First-principles data

Calculations on Fe on Ga's site at the As core of the Frank partial of vacancy type in GaAs in F-43m (Burgers vector 1/3⟨111⟩, line along ⟨110⟩, fault plane (111), lowest core structure found, one defect per 16.0 Å of line) with r2SCAN (remark: not checked against measurements) yield a bulk defect level (0/-1) above Ev of 0.48 eV.

Calculations on the reaction CH3NH2* → CH2NH2* + H* on Pt(111) with rev-vdW-DF2 yield a length of the breaking C-H bond in the transition state of 1.45 Å, a magnitude of the imaginary frequency at the transition state in the rigid-slab approximation of 968 cm^-1, a net Bader charge of the adsorbate at the transition state of 0.31 e and a ZPE correction to Ea,fwd of -0.17 eV.

With optB88-vdW//rev-vdW-DF2, we obtain for the reaction Zr(cyclo[CCHCHCHCH])Cl3* → ZrCl3* + cyclo[CCHCHCHCH]* on Al-terminated D023-ZrAl3(110) (remark: this method puts whole depositions too far uphill) an energy change of the surface reaction, each species adsorbed on its own of 0.98 eV.

With HSE06 on r2SCAN geometries, we obtain for an O atom (bonded to 2 In and 2 Ga at 1.87 to 2.26 Å) in non-crystalline In–Ga–Zn oxide with [In]:[Ga]:[Zn] = 4:1:1 (pristine, quenched model 5) (remark: such values missed their lab check; a learned potential made the glass; the sign means little, as η is near 1) a ¹⁷O NMR quadrupolar coupling parameter C_Q of -0.97 MHz.

Calculations on substitutional N next to substitutional Au in Si (N↑ − N↓ equivalent to 2 μB at q = 0 and 1 μB at q = -1) with HISS (remark: the spin is unsure; this method missed its lab check) yield a (1−/0) defect level above the top of the valence band of 0.92 eV and a (1−/0) defect level below the bottom of the conduction band of 0.50 eV.

Calculations on Sb in place of Si at the coincident-lattice interface between the Si-terminated (111) face of CoSi2 and the (110) face of bcc Ta (solute replacing Si at its most open site, area per solute 1.22 nm², 5:8 surface unit-cell matching, misorientation 24.7°, Ta ε = 0.5% / -1.5%) with r2SCAN (remark: not checked against measurements; an idealized interface, with no sites tried inside the Ta) yield a ΔE_seg from a substitutional site in bulk CoSi2 (negative = attractive) of 0.12 eV.

With r2SCAN ΔSCF on HSE06 geometries, we obtain for a Si atom (bonded to 4 Si at 2.31 to 2.35 Å; 4.0 Å from the defect's centre; 4.2 Å into the Si from the interface) at a Si vacancy (charge 0; 0.9 Å into the Si from the interface) in a stack of SiO2 on (111) silicon (remark: atoms' shifts narrowly missed their lab check; one small model of the interface; the frozen core made Si's shifts 12% too large in test molecules) a Si 2p core-level shift relative to the same atom in the defect-free structure of -0.16 eV.

With PBEsol, we obtain for the band of the antisymmetric N-C stretch of CH3 bonded to N (mixed with the rock of CH3 bonded to N; one mode per cell) at the reacting site after the step O-H* + SiMe2(NMe2)2 → O-SiMe2(NMe2)* + HNMe2 on α-cristobalite SiO2(101) with a single-silanol density of 4.9 nm⁻² (1.6 nm² per periodic cell) (remark: not checked against measurements; the product may have lower forms; rough, from few k-points) an in-plane IR intensity per cell (x + y) of 30 km/mol.

Calculations on substitutional Li on the Al site next to substitutional Ga on the Al site in AlN (charge -1, spin 1/2, about Cs symmetry, nucleus: N with 3 Al at 1.82 to 1.85 Å and 1 Li at 1.95 Å, 3.31 Å from the atom with the most spin, mean of 2 alike) with PBEsol on HSE06 geometries (remark: the sign means little, as η is near 1) yield a quadrupolar coupling constant CQ for nitrogen-14 of -0.43 MHz.

Calculations on the reaction HCHO* → HCO* + H* on Mo(110) precovered with 8.9 Cl per nm² (1.12 nm² cell) with harmonic transition-state theory on optB88-vdW//rev-vdW-DF2 (remark: the same calculation in rev-vdW-DF2 missed its lab check on clean surfaces' barriers; the layer rearranges into a higher form than its reference, and a lower one may exist) yield a log10 of the rate constant of the forward reaction in s⁻¹ at 200 °C of 6.8, a log10 of the rate constant of the forward reaction in s⁻¹ at 300 °C of 7.9, a log10 of the rate constant of the forward reaction in s⁻¹ at 400 °C of 8.7 and a lg(k_rev/s⁻¹) at 300 °C, site-normalised, unit coverages of 6.9.

With DD-r2SCAN, we obtain for substitutional Ni on the La site in A-La2O3 (N↑ − N↓ equivalent to 1 μB at q = -2 and 0 μB at q = -3) (remark: it has rearranged away from the named sites; a lower electronic state was found) a generalised configuration coordinate offset ΔQ between the -2 and -3 charge states of 5.23 amu^½ Å and a peak atomic displacement for the -2/-3 charge-state pair of 0.50 Å.

Calculations on a freestanding (001)-oriented HfO2 thin film 6 cation layers thick, cut from the ferroelectric orthorhombic Pca2_1 phase (polar axis [001], 1 × (O → NH) per side per 26 Å², surfaces named by the polarization before relaxation) with r2SCAN+rVV10 (remark: not checked against measurements; the film left that phase as it relaxed, and what it became depends on the search) yield a surface excess stress per side of the slab, parallel to the 5.01 Å cell axis (negative if compressive) of -0.17 N/m and a surface excess stress per side of the slab, at right angles to the 5.01 Å cell axis (negative if compressive) of 4.32 N/m.

Calculations on gaseous [AlI3]2 (name: aluminium triiodide dimer) with G0W0@ωB97X-D3(BJ)//ωB97X-D3(BJ) (remark: not checked against measurements) yield a binding energy of occupied level 14, counted from the highest, with levels of like energy grouped of 22.8 eV.

With r2SCAN, we obtain for an O atom (bonded to 2 Ga and 1 Zn at 1.83 to 2.03 Å) (the lower in coupling of 2 such) in amorphous Ga-Zn-O with Ga:Zn = 1:2 (pristine, quenched model 6) (remark: such values missed their lab check; a learned potential made the glass) a ¹⁷O NMR quadrupolar coupling parameter C_Q of 5.73 MHz and an asymmetry ηQ of the quadrupole coupling tensor of 0.41.

Calculations on a KNbO3(001) thin-film capacitor (polar tetragonal P4mm phase) with Ru-terminated RuAl(001) electrodes at zero bias (short circuit) (16 cation planes thick, ending in NbO2 below and KO above, CsCl-type RuAl strained to fit the film, abrupt single-domain model, polarized away from the top interface, planes counted from the interface that the polarization points away from) with r2SCAN+rVV10 (remark: not checked against measurements; the electrode is strained by up to 5.8%) yield a LDOS at EF (cation plane 7) of 4.7e-05 per eV per cation, a LDOS at EF (cation plane 8) of 0.0041 per eV per cation, a LDOS at EF (cation plane 9) of 0.00019 per eV per cation, a LDOS at EF (cation plane 10) of 0.021 per eV per cation, a LDOS at EF (cation plane 11) of 0.00071 per eV per cation and a LDOS at EF (cation plane 12) of 0.074 per eV per cation.

Calculations on substitutional Na on the Sr site next to substitutional Na on the Sr site in antiferrodistortive SrTiO3 (charge -1, spin 1/2, about C1 symmetry, nucleus: O with 2 Ti at 1.89 to 2.08 Å and 2 Sr at 2.63 to 2.73 Å, 2.65 Å from the atom with the most spin, mean of 2 alike) with HSE06 (remark: this charge is never the stable one; some of the distortion may be the host's own) yield a p-projected spin magnetization within the atom's PAW sphere of 0.076 electrons.

Calculations on near-interfacial O_i defect in an a-Al2O3/a-SiO2 stack (host a-SiO2, depth from interface 1: 5.5 Å, bonded neighbors: 2 Si at q = +1, 2 Si at q = -2) with r2SCAN (remark: one site in one model; includes a wider rearrangement of the stack; the defect moves or rebonds away from this site; not converged with the cell's size; its depth differs with its charge; the same calculation in HSE06 missed its lab check) yield an effective correlation energy U_eff at charge state 0 of 1.49 eV and an effective correlation energy U_eff at charge state -1 of -0.73 eV.

With rev-vdW-DF2, we obtain for CF2O* → CF2* + O* on Rh(100) (remark: this method missed its lab check) an activation energy (Ea) relative to the adsorbed reactant state of 0.89 eV and an apparent activation barrier, referenced to the gas-phase reactant of 0.14 eV.

Calculations on the gas-phase insertion ScCp2Cl + SiCl2 → Sc(SiCl3)Cp2 with PW6B95-D3(BJ)//ωB97X-D3(BJ) (remark: the same calculation in ωB97M-V missed its lab check on transition metals' reaction enthalpies; the bond is only partly broken in the product) yield a heat of reaction ΔH at 298 K of -116.1 kJ mol⁻¹.

Calculations on an O atom (bonded to 2 In, 1 Ga and 1 Zn; 3.01 Å from the defect) at an O vacancy holding one H (charge -1; as H on metal; the missing O was bonded to 2 In and 1 Ga; nearest metals Ga at 1.7 Å, In at 1.8 Å, In at 2.2 Å, Ga at 3.1 Å and Ga at 3.4 Å) in amorphous In-Ga-Zn oxide (In:Ga:Zn = 3:2:1) with HSE06 on r2SCAN geometries (remark: such values missed their lab check; a learned potential made the glass; it may ionize in a larger cell; metals trap two of the electrons, and in HSE06 such forms are almost never as stable as charge +1) yield a ¹⁷O NMR quadrupolar coupling parameter C_Q of -2.72 MHz.

Calculations on an In atom (bonded to 5 O; 3.54 Å from the defect) at an O vacancy (charge 0; the missing O was bonded to 2 In and 1 Zn; nearest metals In at 1.2 Å, In at 2.1 Å, Zn at 2.2 Å, Zn at 3.1 Å and In at 3.4 Å) in amorphous In-Zn-O with In:Zn = 5:1 with LAK on r2SCAN geometries (remark: such values missed their lab check, which had only other elements; a learned potential made the glass) yield a quadrupole coupling constant C_Q of ¹¹⁵In of 178 MHz.

With r2SCAN+rVV10, we obtain for a surface O atom (bonded to 2 Zr, and to Zr of the adsorbate; 0.3 Å below the adsorbate-free surface's top heavy atom) beside the adsorbed product of the step O-H* + (O)2Zr(NMe2)2* → (O)3Zr(NMe2)* + HNMe2 (earlier: Zr(NMe2)4 binds at O-H and loses NMe2 as HNMe2, then the grafted group loses NMe2 as HNMe2 to another O-H) on OH-terminated m-ZrO2(-111) (4.5 bridging OH nm⁻²) (coverage 0.75 × 10¹⁴ cm⁻²) (remark: the product may have lower forms) a distance from O to its nearest bonded Zr neighbour of 2.15 Å, a d_max(O–Zr) of 2.17 Å and a d(O–Zr_ads) of 2.09 Å.

With HISS, we obtain for an O vacancy with added N near the interface of amorphous La2O3 on amorphous SiO2 (1.8 Å into the amorphous La2O3 from interface 1) (remark: one site in one model; the passivant doesn't stay bonded at the defect; the defect moves or rebonds away from this site; includes a wider rearrangement of the stack; an unsure charge correction; its depth differs with its charge; the same calculation in HSE06 missed its lab check) a thermodynamic charge-state transition energy (+5/+4) measured from the valence band top of amorphous La2O3 of 2.50 eV.

Calculations on C in-diffusion at the Si/Ti-terminated C54-TiSi2(131) surface (axes a < b < c, 1.4 C atoms/nm², from its most stable site up to 2.15 Å deep to that 2.15 to 4.3 Å deep) with BEEF-vdW on rescaled rev-vdW-DF2 geometries (remark: not checked against measurements; a host atom moved far off its site) yield an overall energy barrier without zero-point correction of 1.42 eV.